## low-density a-InGaZnO4 (ρ = 4.75 g/cm³), Zn atom (neighbours O at 1.85, 1.86 and 2.00 Å; nearest metal Ga at 3.13 Å; 4.3 Å from the defect) at interstitial H (charge 0; as H on metal; nearest metals In at 1.8 Å, Ga at 3.0 Å, Ga at 3.6 Å, Zn at 3.6 Å and Zn at 4.3 Å)
LAK on r2SCAN geometries results
remark: a learned potential made the glass; the structure isn't a minimum in HSE06; this form is never the stable one in HSE06
net s spin on the atom (in its PAW sphere): -0.003 electrons
net p spin on the atom (in its PAW sphere): 0.002 electrons
net d spin on the atom (in its PAW sphere): 0.019 electrons